DFT results

harmonic transition-state theory on r2SCAN+rVV10//rev-vdW-DF2 gives the reaction MoCp2Cl2* + AlH2* → MoCp2Cl* + AlH2Cl* on Mo(110) (remark: the same calculation in rev-vdW-DF2 missed its lab check on barriers; the path may rise further; the barrier may be far too high, as the path may not begin at the reactant's lowest pose; only an estimate, as no saddle converged) a common logarithm of the rate constant of the forward reaction in s⁻¹ per site, at 200 °C and unit coverages of 3.9, a common logarithm of the rate constant of the forward reaction in s⁻¹ per site, at 300 °C and unit coverages of 5.4, a common logarithm of the rate constant of the forward reaction in s⁻¹ per site, at 400 °C and unit coverages of 6.4 and a log10 of the reverse rate constant in s⁻¹ at 300 °C, per site at unit coverages of -22.7.

harmonic transition-state theory on RPBE//rev-vdW-DF2 predicts that splitting of RhCl(CO)2* into RhCl(CO)* and CO* on the (111) face of rhodium with preadsorbed oxygen at 9.9 × 10¹⁴ cm⁻² (1.01 nm² cell) (remark: the layer rearranges into a higher form than its reference, and a lower one may exist; the search may have missed a lower arrangement of the layer; the barrier may be far too high, as the top wasn't joined to the reactant; no saddle, as the path falls straight to the products; may be too fast, as any rise to the separated fragments isn't counted) has a log10 k_fwd (s⁻¹) at 200 °C of -2.4, a log10 k_fwd (s⁻¹) at 300 °C of 0.1, a log10 k_fwd (s⁻¹) at 400 °C of 1.9 and a log10 of the reactive sticking coefficient at 300 °C, neglecting site blocking by the layer of -15.0.

harmonic transition-state theory on r2SCAN+rVV10//rev-vdW-DF2 predicts that CH2CHCHC* → CHCHCHC* + H* on Ir(111) (remark: the same calculation in rev-vdW-DF2 missed its lab check on barriers) has a log10 k_fwd (s⁻¹) at 200 °C of 9.6, a log10 k_fwd (s⁻¹) at 300 °C of 10.1, a log10 k_fwd (s⁻¹) at 400 °C of 10.6 and a log10 of the reverse rate constant in s⁻¹ at 300 °C, per site at unit coverages of 7.9.

harmonic transition-state theory on optB88-vdW//rev-vdW-DF2 gives the reaction C6H6* → cyclo[CCHCHCHCHCH]* + H* on Ru(10-11) (remark: the same calculation in rev-vdW-DF2 missed its lab check on barriers) a log10 k_fwd (s⁻¹) at 200 °C of 7.9, a log10 k_fwd (s⁻¹) at 300 °C of 8.8, a log10 k_fwd (s⁻¹) at 400 °C of 9.5, a log10 of the reverse rate constant in s⁻¹ at 300 °C, per site at unit coverages of 7.7 and a log10 of the reactive sticking probability at 300 °C of 0.0.

harmonic transition-state theory on optB88-vdW//rev-vdW-DF2 predicts that the reaction H2O* + Br* → HBr* + OH* on Si-terminated hexagonal MoSi2(10-11) (remark: the same calculation in rev-vdW-DF2 missed its lab check on barriers; the surface itself rearranges) has a common logarithm of the rate constant of the forward reaction in s⁻¹ per site, at 200 °C and unit coverages of 8.3, a common logarithm of the rate constant of the forward reaction in s⁻¹ per site, at 300 °C and unit coverages of 9.0 and a common logarithm of the rate constant of the forward reaction in s⁻¹ per site, at 400 °C and unit coverages of 9.5.

harmonic transition-state theory on r2SCAN+rVV10//rev-vdW-DF2 predicts that loss of one I atom from adsorbed AlI3 to the surface, forming AlI2* and I*, on Al-terminated Al3Ti(110) (remark: the same calculation in rev-vdW-DF2 missed its lab check on barriers; it probably has a faster way to split) has a log10 k_fwd (s⁻¹) at 200 °C of 12.2, a log10 k_fwd (s⁻¹) at 300 °C of 12.2, a log10 k_fwd (s⁻¹) at 400 °C of 12.2, a log10 of the reverse rate constant in s⁻¹ at 300 °C, per site at unit coverages of 11.6 and a log10 of the reactive sticking probability at 300 °C of 0.0.

harmonic transition-state theory on rev-vdW-DF2 predicts that the reaction SiF2I2* → SiFI2* + F* on Si-terminated tetragonal WSi2(112) (remark: this method missed its lab check on barriers; a lower path, on which other bonds change too, may exist) has a log10 k_fwd (s⁻¹) at 200 °C of 5.4, a log10 k_fwd (s⁻¹) at 300 °C of 6.8, a log10 k_fwd (s⁻¹) at 400 °C of 7.7 and a log10 of the reactive sticking probability at 300 °C of -5.8.

harmonic transition-state theory on r2SCAN+rVV10//rev-vdW-DF2 gives Co(CO)(ads) → Co(ads) + CO(ads) on CoSi2(110) with mixed Co/Si termination (remark: the same calculation in rev-vdW-DF2 missed its lab check on barriers) a log10 k_fwd (s⁻¹) at 200 °C of 5.8, a log10 k_fwd (s⁻¹) at 300 °C of 7.0, a log10 k_fwd (s⁻¹) at 400 °C of 7.8 and a log10 of the reverse rate constant in s⁻¹ at 300 °C, per site at unit coverages of 6.2.